Relaxed structures from a DFT study of interstitial Ni at the C core of the basal 90° Shockley partial in SiC (P63mc)

They can include metastable forms and reference structures, such as a clean host or a free molecule. Learned potentials proposed many of the starting structures, and made any amorphous part.

The defect in the dipole's cell (C448NiSi448), relaxed in r2SCAN:
897
Lattice="19.5304 -20.1947 -1.4829 17.7455 20.1947 1.5496 0 0 12.3107" pbc="T T T"
C 7.023 -2.969 -0.085
Si 5.342 -2.256 -0.1
C 19.097 -17.97 -0.033
Si 20.893 -17.344 -0.032
C 15.686 -15.426 -0.014
C 20.979 -15.45 -0.008
Si 17.459 -14.802 -0.007
Si 22.771 -14.823 -0.001
C 17.498 -12.909 0.014
C 22.812 -12.917 0.024
Si 15.735 -12.278 0.014
Si 21.039 -12.284 0.022
Si 26.386 -12.309 0.047
C 10.429 -10.418 0.023
C 15.737 -10.399 0.032
C 21.051 -10.389 0.041
Si 13.964 -9.783 0.032
Si 19.272 -9.76 0.041
C 8.65 -7.952 0.004
C 13.944 -7.906 0.049
Si 10.424 -7.361 0.035
C 31.813 -5.317 0.027
Si 6.942 -4.843 -0.033
Si 28.18 -4.574 0.036
C 33.735 -2.812 -0.007
C 28.169 -2.601 0.001
Si 31.967 -2.15 -0.023
C 26.398 -10.392 0.053
Si 24.618 -9.744 0.05
C 19.251 -7.864 0.06
C 24.616 -7.828 0.065
C 29.973 -7.824 0.052
Si 15.699 -7.263 0.059
Si 21.023 -7.23 0.066
Si 26.399 -7.175 0.067
C 10.421 -5.513 0.056
C 15.651 -5.381 0.082
C 20.97 -5.339 0.087
C 26.384 -5.254 0.081
Si 12.157 -4.838 0.078
Si 17.397 -4.73 0.089
Si 22.739 -4.692 0.095
C 12.125 -2.966 0.121
C 17.286 -2.838 0.113
C 22.623 -2.798 0.125
Si 10.374 -2.448 0.133
Si 15.492 -2.225 0.121
Si 20.796 -2.187 0.118
Si 26.226 -2.074 0.132
C 15.267 -0.34 0.147
C 20.579 -0.304 0.138
Si 18.773 0.321 0.127
Si 13.44 0.265 0.191
Si 24.047 0.37 0.195
C 25.841 -0.22 0.301
C 10.013 -0.632 0.374
C 8.478 -0.6 0.876
C 29.62 -0.195 1.303
Si 7.932 -2.345 1.423
C 2.926 -0.316 1.415
Si 4.751 0.297 1.37
Si 31.409 0.385 1.425
C 4.907 2.187 1.438
Si 6.706 2.812 1.444
Si 18.239 -17.333 1.508
C 23.65 -15.465 1.536
C 18.325 -15.442 1.528
Si 14.83 -14.778 1.528
Si 20.106 -14.811 1.534
C 14.856 -12.896 1.55
Si 7.769 -7.348 1.536
C 7.785 -5.492 1.518
C 4.439 -2.873 1.45
C 30.998 -2.759 1.53
Si 2.713 -2.213 1.453
Si 34.668 -2.186 1.526
Si 29.208 -2.051 1.5
C 34.876 -0.292 1.489
Si 36.679 0.333 1.502
Ni 8.427 1.306 1.488
C 31.583 2.274 1.498
Si 33.356 2.881 1.512
Si 28.164 3.02 1.525
C 6.81 4.7 1.494
C 28.177 4.868 1.541
Si 29.946 5.449 1.539
Si 10.429 10.44 1.544
C 15.8 12.309 1.53
C 21.102 12.285 1.534
Si 17.585 12.931 1.528
Si 22.874 12.89 1.535
Si 12.242 12.975 1.528
C 17.645 14.825 1.506
C 22.913 14.767 1.512
Si 14.099 15.485 1.503
Si 19.436 15.452 1.501
C 19.555 17.35 1.471
Si 17.81 17.995 1.471
C 20.149 -12.912 1.557
C 25.484 -12.935 1.58
Si 13.09 -12.274 1.551
Si 18.381 -12.283 1.557
Si 23.708 -12.289 1.569
C 13.088 -10.409 1.567
C 18.388 -10.395 1.575
C 23.724 -10.385 1.585
Si 11.314 -9.81 1.564
Si 16.613 -9.767 1.576
Si 21.941 -9.752 1.584
Si 27.291 -9.743 1.595
C 11.305 -7.949 1.575
C 16.59 -7.878 1.595
C 21.928 -7.849 1.602
C 27.296 -7.816 1.602
Si 13.058 -7.306 1.592
Si 18.353 -7.244 1.602
Si 23.707 -7.207 1.607
Si 29.08 -7.169 1.59
C 13.028 -5.436 1.619
C 18.299 -5.357 1.624
C 23.666 -5.309 1.627
C 29.093 -5.235 1.577
Si 9.55 -4.92 1.596
Si 14.76 -4.76 1.627
Si 20.056 -4.714 1.63
Si 30.924 -4.659 1.563
Si 25.446 -4.644 1.631
C 15.939 2.198 1.647
C 21.249 2.229 1.645
C 26.429 2.389 1.638
Si 12.301 2.757 1.64
Si 17.701 2.835 1.638
Si 22.986 2.877 1.645
C 12.231 4.665 1.602
C 17.614 4.725 1.61
C 22.92 4.761 1.61
Si 8.623 5.291 1.561
Si 14.019 5.326 1.602
Si 19.379 5.365 1.607
Si 24.663 5.431 1.596
C 8.634 7.222 1.555
C 13.99 7.236 1.578
C 19.339 7.258 1.583
C 24.642 7.301 1.577
C 29.953 7.318 1.559
Si 12.204 7.866 1.569
Si 17.558 7.879 1.578
Si 22.869 7.895 1.579
Si 28.179 7.92 1.562
C 12.206 9.779 1.551
C 17.55 9.77 1.557
C 22.857 9.767 1.562
Si 15.776 10.407 1.551
Si 21.09 10.398 1.556
Si 26.398 10.38 1.565
C 9.58 -3.093 1.652
C 14.667 -2.87 1.659
C 19.939 -2.821 1.654
C 25.352 -2.745 1.668
Si 12.886 -2.277 1.676
Si 18.131 -2.203 1.654
Si 23.488 -2.156 1.668
C 17.926 -0.318 1.668
C 23.22 -0.278 1.72
Si 16.113 0.305 1.679
Si 21.42 0.338 1.681
C 10.511 2.063 1.661
C 12.605 -0.4 1.758
Si 10.725 0.145 1.874
Si 26.623 0.544 1.882
Si 28.831 0.548 2.806
C 5.54 -0.362 2.923
Si 7.313 0.255 2.945
C 19.095 -17.97 3.046
Si 20.89 -17.343 3.049
Si 6.942 -4.839 3.037
C 7.023 -2.955 2.981
Si 5.327 -2.263 2.984
C 32.235 -0.264 2.977
Si 2.063 0.322 2.965
Si 34.032 0.348 3.023
C 2.227 2.215 2.989
C 34.201 2.238 3.049
C 29.006 2.394 3.042
Si 4.036 2.833 2.991
Si 30.764 2.942 3.045
Si 5.922 5.347 3.044
C 14.976 14.841 3.046
C 20.291 14.809 3.045
Si 22.073 15.424 3.041
Si 16.779 15.465 3.041
C 16.895 17.363 3.016
C 15.686 -15.426 3.064
C 20.978 -15.449 3.07
Si 17.459 -14.802 3.07
Si 22.769 -14.821 3.08
C 17.498 -12.909 3.091
C 22.811 -12.916 3.103
Si 15.735 -12.278 3.092
Si 21.038 -12.284 3.1
Si 26.385 -12.306 3.127
C 10.428 -10.418 3.1
C 15.736 -10.4 3.11
C 21.051 -10.389 3.119
C 26.398 -10.391 3.131
Si 13.964 -9.783 3.11
Si 19.271 -9.76 3.119
Si 24.618 -9.743 3.128
C 8.649 -7.952 3.081
C 13.945 -7.907 3.129
C 19.251 -7.864 3.138
C 24.616 -7.827 3.143
C 29.973 -7.823 3.13
Si 10.423 -7.36 3.113
Si 15.699 -7.263 3.137
Si 21.023 -7.229 3.144
Si 26.399 -7.175 3.144
C 10.417 -5.513 3.136
C 31.813 -5.317 3.105
Si 28.18 -4.574 3.114
C 33.735 -2.812 3.071
C 28.17 -2.601 3.079
Si 31.967 -2.15 3.055
C 7.618 2.195 3.073
C 9.525 4.637 3.12
C 14.934 4.707 3.147
C 25.544 4.832 3.136
C 30.81 4.815 3.072
Si 11.321 5.299 3.132
Si 16.709 5.352 3.144
Si 22.03 5.382 3.145
Si 27.299 5.466 3.09
C 11.31 7.222 3.11
C 16.67 7.251 3.12
C 21.995 7.268 3.121
C 27.294 7.325 3.099
Si 9.529 7.868 3.095
Si 14.884 7.871 3.114
Si 20.219 7.884 3.118
Si 25.519 7.913 3.112
C 9.536 9.791 3.083
C 14.882 9.771 3.093
C 20.208 9.768 3.098
C 25.511 9.773 3.105
Si 13.105 10.417 3.087
Si 18.438 10.404 3.092
Si 23.738 10.387 3.098
C 13.127 12.329 3.07
C 18.459 12.3 3.07
C 23.741 12.261 3.079
Si 14.92 12.944 3.066
Si 20.236 12.919 3.068
C 15.65 -5.38 3.162
C 20.97 -5.338 3.165
C 26.384 -5.254 3.159
Si 12.145 -4.827 3.159
Si 17.397 -4.73 3.167
Si 22.739 -4.692 3.173
C 12.094 -2.944 3.205
C 17.285 -2.838 3.191
C 22.623 -2.798 3.203
Si 10.328 -2.424 3.229
Si 15.491 -2.223 3.2
Si 20.796 -2.187 3.196
Si 26.226 -2.074 3.21
C 15.265 -0.338 3.228
C 20.579 -0.304 3.215
Si 18.773 0.322 3.205
C 13.243 2.164 3.193
C 18.606 2.214 3.181
C 23.866 2.26 3.19
Si 9.55 2.715 3.183
Si 15.019 2.814 3.18
Si 20.357 2.851 3.179
Si 25.569 2.97 3.175
C 20.275 4.737 3.15
Si 13.437 0.268 3.269
Si 24.047 0.37 3.273
C 25.842 -0.22 3.378
C 9.898 -0.598 3.523
C 8.316 -0.572 4.194
C 29.62 -0.195 4.38
C 4.434 -2.878 4.532
Si 7.894 -2.398 4.523
Si 2.708 -2.215 4.535
C 2.903 -0.316 4.506
Si 4.709 0.305 4.483
Si 31.409 0.385 4.502
C 4.91 2.197 4.529
C 19.554 17.351 4.55
Si 17.809 17.995 4.549
C 18 19.892 4.523
Si 18.237 -17.333 4.587
C 23.646 -15.461 4.617
C 18.324 -15.441 4.606
Si 14.83 -14.778 4.606
Si 20.104 -14.81 4.612
C 14.856 -12.896 4.627
C 20.148 -12.911 4.634
Si 13.09 -12.275 4.628
Si 18.38 -12.283 4.634
Si 23.707 -12.286 4.649
C 13.088 -10.409 4.645
Si 11.314 -9.81 4.642
Si 7.767 -7.349 4.613
C 7.78 -5.492 4.594
Si 30.925 -4.659 4.641
C 30.999 -2.759 4.607
Si 34.668 -2.186 4.604
Si 29.208 -2.051 4.578
C 34.876 -0.292 4.567
Si 36.677 0.333 4.581
C 31.583 2.274 4.576
Si 6.743 2.808 4.563
Si 33.356 2.881 4.59
Si 28.164 3.02 4.603
C 6.803 4.706 4.593
C 28.177 4.868 4.618
Si 8.618 5.296 4.645
Si 29.946 5.449 4.616
C 8.633 7.226 4.634
C 29.953 7.318 4.636
Si 12.203 7.865 4.647
Si 28.179 7.92 4.64
C 12.206 9.779 4.628
C 17.55 9.771 4.634
C 22.857 9.767 4.64
Si 10.429 10.44 4.622
Si 15.776 10.407 4.628
Si 21.09 10.398 4.633
Si 26.397 10.38 4.642
C 15.8 12.309 4.608
C 21.102 12.286 4.612
Si 17.585 12.931 4.605
Si 22.875 12.891 4.612
Si 12.242 12.975 4.606
C 17.645 14.825 4.584
C 22.914 14.771 4.589
Si 14.099 15.485 4.581
Si 19.436 15.452 4.579
C 25.481 -12.93 4.661
C 18.388 -10.395 4.653
C 23.723 -10.383 4.663
Si 16.613 -9.767 4.653
Si 21.94 -9.751 4.662
Si 27.291 -9.742 4.673
C 11.304 -7.949 4.652
C 16.591 -7.878 4.673
C 21.928 -7.848 4.68
C 27.296 -7.815 4.68
Si 13.057 -7.303 4.668
Si 18.354 -7.244 4.679
Si 23.707 -7.207 4.685
Si 29.08 -7.168 4.668
C 13.024 -5.43 4.694
C 18.299 -5.357 4.702
C 23.667 -5.309 4.705
C 29.093 -5.234 4.655
Si 9.546 -4.925 4.676
Si 14.757 -4.756 4.704
Si 20.057 -4.714 4.708
Si 25.446 -4.644 4.709
C 9.56 -3.098 4.74
C 14.659 -2.864 4.735
C 19.939 -2.821 4.732
C 25.353 -2.745 4.746
Si 18.131 -2.203 4.731
Si 23.489 -2.156 4.746
C 17.926 -0.317 4.745
C 10.509 2.08 4.736
C 15.939 2.2 4.724
C 21.249 2.23 4.723
C 26.429 2.389 4.716
Si 12.306 2.764 4.723
Si 17.702 2.836 4.715
Si 22.987 2.877 4.722
C 12.235 4.67 4.68
C 17.614 4.725 4.688
C 22.92 4.761 4.688
Si 14.02 5.329 4.68
Si 19.379 5.365 4.684
Si 24.663 5.431 4.673
C 13.991 7.238 4.656
C 19.339 7.258 4.66
C 24.642 7.301 4.655
Si 17.558 7.879 4.656
Si 22.869 7.895 4.656
Si 12.874 -2.266 4.752
C 12.582 -0.382 4.832
C 23.22 -0.278 4.798
Si 16.113 0.306 4.756
Si 21.421 0.339 4.758
Si 10.706 0.173 4.955
Si 26.623 0.544 4.96
Si 7.487 0.216 5.837
Si 28.831 0.548 5.883
C 5.611 -0.356 5.965
C 19.093 -17.969 6.124
Si 20.887 -17.342 6.127
C 15.686 -15.426 6.141
C 20.975 -15.448 6.149
Si 17.459 -14.802 6.148
Si 6.936 -4.853 6.121
C 7.011 -2.98 6.072
C 33.735 -2.812 6.149
Si 5.332 -2.254 6.057
Si 31.967 -2.15 6.133
C 32.234 -0.264 6.055
Si 2.054 0.324 6.05
Si 34.032 0.348 6.101
C 7.672 2.115 6.061
C 2.224 2.217 6.069
C 34.2 2.238 6.127
C 29.006 2.394 6.12
Si 4.034 2.837 6.07
Si 30.764 2.942 6.122
C 30.81 4.815 6.15
Si 5.917 5.354 6.124
C 13.127 12.329 6.148
C 18.458 12.299 6.148
Si 14.92 12.944 6.143
Si 20.235 12.919 6.146
C 14.976 14.841 6.123
C 20.29 14.808 6.123
Si 22.071 15.421 6.121
Si 16.778 15.465 6.119
C 16.894 17.363 6.094
Si 22.766 -14.819 6.157
C 17.497 -12.909 6.169
C 22.809 -12.915 6.181
Si 15.735 -12.278 6.17
Si 21.037 -12.283 6.178
Si 26.386 -12.304 6.204
C 10.428 -10.418 6.178
C 15.736 -10.399 6.188
C 21.05 -10.388 6.196
C 26.399 -10.389 6.209
Si 13.963 -9.783 6.187
Si 19.271 -9.759 6.196
Si 24.618 -9.742 6.206
C 8.649 -7.952 6.158
C 13.944 -7.905 6.204
C 19.252 -7.864 6.215
C 24.616 -7.827 6.221
C 29.973 -7.823 6.207
Si 10.423 -7.361 6.191
Si 15.699 -7.262 6.214
Si 21.023 -7.229 6.221
Si 26.4 -7.174 6.222
C 10.417 -5.513 6.214
C 15.649 -5.379 6.238
C 20.971 -5.338 6.242
C 26.384 -5.254 6.236
C 31.813 -5.317 6.183
Si 12.144 -4.824 6.236
Si 17.396 -4.729 6.244
Si 28.18 -4.574 6.192
C 28.17 -2.601 6.157
Si 9.539 2.693 6.224
C 9.523 4.629 6.196
C 14.935 4.708 6.225
C 20.275 4.738 6.228
C 25.544 4.832 6.213
Si 11.318 5.296 6.21
Si 16.709 5.352 6.221
Si 22.03 5.382 6.222
Si 27.299 5.465 6.168
C 11.309 7.221 6.187
C 16.671 7.251 6.198
C 21.995 7.268 6.199
C 27.294 7.325 6.177
Si 9.529 7.869 6.173
Si 14.884 7.872 6.192
Si 20.219 7.884 6.196
Si 25.519 7.912 6.189
C 9.536 9.792 6.161
C 14.882 9.772 6.171
C 20.208 9.768 6.175
C 25.511 9.773 6.182
Si 13.105 10.417 6.164
Si 18.438 10.403 6.17
Si 23.738 10.387 6.176
C 23.74 12.26 6.156
Si 22.739 -4.692 6.25
C 12.09 -2.939 6.281
C 17.284 -2.837 6.268
C 22.624 -2.798 6.28
Si 10.326 -2.413 6.303
Si 15.488 -2.222 6.275
Si 20.797 -2.187 6.273
Si 26.226 -2.075 6.288
C 15.261 -0.336 6.302
C 20.58 -0.304 6.293
Si 13.433 0.274 6.345
Si 18.775 0.322 6.282
C 13.248 2.168 6.272
C 18.607 2.215 6.258
C 23.866 2.26 6.268
Si 15.021 2.816 6.258
Si 20.358 2.851 6.256
Si 25.569 2.97 6.253
Si 24.048 0.37 6.35
C 25.842 -0.22 6.456
C 9.905 -0.577 6.593
C 8.318 -0.559 7.245
C 29.619 -0.195 7.458
Si 4.752 0.298 7.532
C 4.437 -2.874 7.607
Si 7.896 -2.392 7.595
Si 2.712 -2.213 7.61
C 2.925 -0.316 7.574
C 34.874 -0.292 7.647
Si 31.409 0.385 7.58
C 4.925 2.19 7.592
Si 6.767 2.778 7.6
C 19.552 17.349 7.629
Si 17.807 17.995 7.629
C 17.995 19.892 7.606
Si 18.237 -17.332 7.665
C 23.648 -15.465 7.689
C 18.323 -15.441 7.684
Si 14.83 -14.778 7.684
Si 20.104 -14.809 7.69
C 14.856 -12.896 7.705
C 20.148 -12.911 7.712
C 25.483 -12.935 7.733
Si 13.09 -12.275 7.706
Si 18.38 -12.283 7.712
Si 23.708 -12.288 7.724
C 13.088 -10.41 7.722
C 18.388 -10.394 7.731
C 23.723 -10.384 7.74
Si 11.314 -9.81 7.719
Si 16.613 -9.767 7.731
Si 21.94 -9.751 7.739
C 11.305 -7.95 7.729
C 16.591 -7.878 7.75
Si 7.769 -7.351 7.692
Si 13.057 -7.303 7.744
Si 29.08 -7.168 7.745
C 7.782 -5.496 7.674
C 29.093 -5.234 7.732
Si 30.925 -4.659 7.719
C 30.998 -2.759 7.685
Si 34.667 -2.186 7.682
Si 29.208 -2.051 7.656
Si 36.675 0.334 7.661
C 31.583 2.273 7.654
Si 33.356 2.881 7.668
Si 28.164 3.02 7.68
C 6.811 4.687 7.653
C 28.177 4.868 7.696
Si 8.621 5.291 7.717
Si 29.946 5.449 7.694
C 8.633 7.224 7.71
C 13.991 7.239 7.733
C 19.339 7.258 7.738
C 24.642 7.301 7.732
C 29.953 7.318 7.714
Si 12.203 7.864 7.724
Si 17.558 7.879 7.733
Si 22.869 7.895 7.734
Si 28.179 7.92 7.717
C 12.206 9.778 7.706
C 17.55 9.771 7.712
C 22.856 9.767 7.717
Si 10.43 10.441 7.699
Si 15.776 10.407 7.706
Si 21.089 10.397 7.711
Si 26.397 10.38 7.719
C 15.8 12.309 7.686
C 21.1 12.284 7.69
Si 17.585 12.931 7.683
Si 22.873 12.887 7.691
Si 12.242 12.975 7.684
C 17.644 14.824 7.662
C 22.91 14.763 7.668
Si 14.099 15.485 7.659
Si 19.435 15.451 7.658
Si 27.291 -9.742 7.751
C 21.928 -7.848 7.757
C 27.297 -7.815 7.758
Si 18.354 -7.244 7.757
Si 23.707 -7.207 7.763
C 13.025 -5.43 7.769
C 18.299 -5.357 7.778
C 23.667 -5.309 7.783
Si 9.547 -4.921 7.752
Si 14.758 -4.756 7.78
Si 20.057 -4.714 7.785
Si 25.446 -4.644 7.786
C 9.563 -3.091 7.814
C 14.66 -2.864 7.811
C 19.939 -2.821 7.809
C 25.353 -2.745 7.824
Si 12.877 -2.266 7.829
Si 18.132 -2.203 7.807
Si 23.489 -2.156 7.824
C 17.927 -0.317 7.821
Si 16.114 0.307 7.831
Si 21.421 0.339 7.836
C 10.51 2.083 7.799
C 15.942 2.2 7.801
C 21.249 2.23 7.8
C 26.429 2.389 7.794
Si 12.305 2.766 7.798
Si 17.703 2.836 7.793
Si 22.986 2.877 7.8
C 12.236 4.671 7.758
C 17.615 4.726 7.765
C 22.92 4.761 7.765
Si 14.02 5.33 7.757
Si 19.379 5.365 7.762
Si 24.663 5.431 7.751
C 12.587 -0.382 7.909
C 23.22 -0.278 7.876
Si 10.715 0.179 8.032
Si 26.623 0.544 8.038
Si 7.494 0.213 8.875
C 5.621 -0.357 9.038
Si 28.831 0.548 8.961
C 7.016 -2.98 9.146
Si 5.338 -2.254 9.133
C 32.234 -0.264 9.133
Si 2.068 0.323 9.121
C 7.676 2.112 9.114
C 2.229 2.215 9.141
Si 4.04 2.831 9.135
C 19.095 -17.97 9.2
Si 20.891 -17.343 9.2
C 15.686 -15.426 9.219
C 20.978 -15.449 9.225
Si 17.459 -14.802 9.226
Si 22.769 -14.822 9.232
C 17.497 -12.909 9.247
Si 15.735 -12.278 9.247
C 8.649 -7.953 9.237
Si 6.938 -4.853 9.199
C 33.734 -2.812 9.227
C 28.169 -2.601 9.234
Si 31.966 -2.15 9.211
Si 34.031 0.348 9.179
C 34.199 2.238 9.205
C 29.006 2.394 9.198
Si 30.764 2.942 9.2
C 30.81 4.815 9.228
Si 5.92 5.345 9.189
Si 27.299 5.465 9.246
Si 9.529 7.869 9.249
C 9.536 9.792 9.239
C 14.882 9.772 9.248
Si 13.105 10.417 9.242
Si 18.438 10.403 9.247
C 13.127 12.329 9.225
C 18.458 12.299 9.226
C 23.74 12.259 9.234
Si 14.92 12.944 9.221
Si 20.235 12.918 9.224
C 14.976 14.84 9.201
C 20.29 14.808 9.201
Si 22.071 15.422 9.198
Si 16.778 15.465 9.197
C 16.893 17.363 9.173
C 22.811 -12.917 9.258
Si 21.038 -12.284 9.255
Si 26.385 -12.306 9.278
C 10.429 -10.418 9.255
C 15.736 -10.4 9.265
C 21.051 -10.389 9.274
C 26.398 -10.39 9.285
Si 13.964 -9.783 9.264
Si 19.271 -9.76 9.274
Si 24.618 -9.743 9.283
C 13.945 -7.907 9.28
C 19.252 -7.864 9.293
C 24.616 -7.827 9.298
C 29.973 -7.823 9.285
Si 10.424 -7.361 9.267
Si 15.699 -7.263 9.291
Si 21.023 -7.23 9.299
Si 26.399 -7.175 9.3
C 10.418 -5.514 9.288
C 15.651 -5.38 9.314
C 20.971 -5.338 9.32
C 26.384 -5.254 9.314
C 31.813 -5.317 9.261
Si 12.146 -4.827 9.312
Si 17.397 -4.73 9.321
Si 22.739 -4.692 9.328
Si 28.18 -4.574 9.27
C 17.287 -2.838 9.344
C 13.252 2.166 9.347
C 18.606 2.214 9.336
C 23.866 2.26 9.346
Si 9.541 2.689 9.287
Si 15.023 2.816 9.334
Si 20.357 2.851 9.334
Si 25.569 2.97 9.33
C 9.524 4.627 9.272
C 14.936 4.708 9.302
C 20.275 4.738 9.306
C 25.544 4.832 9.291
Si 11.319 5.296 9.286
Si 16.71 5.352 9.299
Si 22.03 5.382 9.3
C 11.309 7.22 9.265
C 16.671 7.251 9.275
C 21.995 7.268 9.277
C 27.294 7.325 9.254
Si 14.884 7.872 9.269
Si 20.219 7.884 9.274
Si 25.519 7.912 9.267
C 20.207 9.767 9.254
C 25.511 9.773 9.26
Si 23.738 10.386 9.254
C 12.098 -2.944 9.357
C 22.623 -2.798 9.358
Si 10.336 -2.413 9.376
Si 15.493 -2.223 9.35
Si 20.796 -2.187 9.351
Si 26.226 -2.074 9.365
C 15.269 -0.337 9.376
C 20.579 -0.304 9.37
Si 13.445 0.272 9.418
Si 18.774 0.322 9.359
Si 24.047 0.37 9.428
C 25.841 -0.22 9.534
C 9.923 -0.577 9.655
C 8.342 -0.562 10.268
C 29.619 -0.195 10.536
Si 4.758 0.295 10.605
Si 18.239 -17.333 10.741
C 4.44 -2.874 10.684
Si 7.908 -2.39 10.666
Si 2.715 -2.213 10.687
Si 29.208 -2.051 10.733
C 2.931 -0.317 10.65
C 34.876 -0.292 10.723
Si 36.679 0.333 10.736
Si 31.408 0.385 10.658
C 4.922 2.188 10.661
C 31.583 2.274 10.732
Si 6.756 2.782 10.651
Si 33.356 2.881 10.746
C 6.809 4.69 10.72
C 17.645 14.824 10.74
C 22.911 14.764 10.744
Si 14.099 15.485 10.737
Si 19.436 15.452 10.735
C 19.554 17.35 10.706
Si 17.81 17.995 10.706
C 18.003 19.892 10.68
C 23.651 -15.467 10.766
C 18.324 -15.441 10.762
Si 14.83 -14.778 10.761
Si 20.106 -14.811 10.767
C 14.856 -12.896 10.783
C 20.149 -12.912 10.79
C 25.484 -12.936 10.809
Si 13.09 -12.274 10.784
Si 18.381 -12.283 10.79
Si 23.708 -12.289 10.802
C 13.088 -10.409 10.8
C 18.388 -10.395 10.808
C 23.724 -10.385 10.818
Si 11.314 -9.81 10.797
Si 16.613 -9.767 10.808
Si 21.941 -9.752 10.817
Si 27.291 -9.743 10.828
C 11.305 -7.95 10.807
C 16.59 -7.878 10.827
C 21.928 -7.849 10.835
C 27.296 -7.816 10.835
Si 7.769 -7.35 10.77
Si 13.059 -7.307 10.821
Si 18.353 -7.244 10.834
Si 23.707 -7.207 10.841
Si 29.08 -7.169 10.823
C 7.783 -5.494 10.753
C 13.029 -5.437 10.844
C 29.093 -5.235 10.81
Si 9.549 -4.924 10.827
Si 30.924 -4.66 10.797
C 30.998 -2.759 10.763
Si 34.668 -2.186 10.759
Si 28.164 3.02 10.758
C 12.238 4.67 10.834
C 17.614 4.725 10.843
C 22.92 4.761 10.843
C 28.177 4.868 10.774
Si 8.618 5.296 10.786
Si 14.021 5.33 10.834
Si 19.379 5.365 10.84
Si 24.663 5.431 10.829
Si 29.946 5.449 10.772
C 8.632 7.225 10.786
C 13.991 7.238 10.811
C 19.339 7.258 10.816
C 24.642 7.301 10.81
C 29.953 7.318 10.792
Si 12.204 7.865 10.801
Si 17.558 7.879 10.811
Si 22.869 7.895 10.812
Si 28.179 7.919 10.795
C 12.206 9.779 10.783
C 17.55 9.771 10.79
C 22.856 9.767 10.795
Si 10.43 10.44 10.777
Si 15.776 10.407 10.784
Si 21.089 10.397 10.789
Si 26.398 10.379 10.798
C 15.8 12.309 10.763
C 21.101 12.284 10.767
Si 17.585 12.931 10.761
Si 22.873 12.887 10.768
Si 12.242 12.975 10.762
C 18.299 -5.357 10.856
C 23.666 -5.309 10.861
Si 14.761 -4.759 10.857
Si 20.057 -4.714 10.863
Si 25.446 -4.644 10.864
C 9.573 -3.096 10.886
C 14.67 -2.867 10.886
C 19.939 -2.821 10.887
C 25.352 -2.745 10.901
Si 12.889 -2.274 10.903
Si 18.132 -2.203 10.886
Si 23.488 -2.156 10.901
C 17.926 -0.318 10.9
Si 16.113 0.305 10.91
Si 21.42 0.338 10.914
C 10.523 2.076 10.865
C 15.94 2.199 10.88
C 21.249 2.229 10.878
C 26.429 2.389 10.871
Si 12.311 2.765 10.872
Si 17.702 2.836 10.871
Si 22.986 2.877 10.878
C 12.61 -0.389 10.977
C 23.22 -0.278 10.953
Si 10.754 0.161 11.096
Si 26.622 0.544 11.116
Si 7.495 0.189 11.888
Si 28.831 0.548 12.039
C 5.627 -0.362 12.121
C 7.646 2.14 12.127
C 32.235 -0.264 12.211
Si 2.067 0.322 12.195
C 2.229 2.215 12.217
Si 4.039 2.831 12.208
C 16.894 17.363 12.249
Si 34.032 0.348 12.256
C 34.201 2.238 12.282
C 29.006 2.394 12.275
Si 9.556 2.736 12.317
Si 30.764 2.942 12.278
C 9.527 4.644 12.344
C 30.81 4.815 12.305
Si 5.923 5.346 12.262
Si 27.299 5.465 12.323
C 11.311 7.223 12.342
C 27.294 7.325 12.332
Si 9.529 7.868 12.327
Si 14.884 7.871 12.347
Si 25.519 7.912 12.345
C 9.536 9.791 12.316
C 14.882 9.771 12.326
C 20.208 9.768 12.331
C 25.511 9.773 12.338
Si 13.105 10.417 12.32
Si 18.438 10.403 12.325
Si 23.738 10.387 12.331
C 13.127 12.329 12.303
C 18.458 12.3 12.303
C 23.741 12.26 12.312
Si 14.92 12.944 12.299
Si 20.236 12.919 12.302
C 14.976 14.841 12.279
C 20.291 14.808 12.279
Si 22.073 15.423 12.275
Si 16.779 15.465 12.275
C 13.246 2.161 12.427
C 18.606 2.214 12.414
C 23.866 2.26 12.423
Si 15.02 2.813 12.414
Si 20.357 2.851 12.412
Si 25.568 2.97 12.408
C 14.934 4.706 12.38
C 20.275 4.737 12.383
C 25.544 4.832 12.369
Si 11.324 5.301 12.363
Si 16.709 5.351 12.377
Si 22.03 5.382 12.378
C 16.67 7.251 12.353
C 21.995 7.268 12.355
Si 20.219 7.884 12.352
C 18.003 19.892 13.756
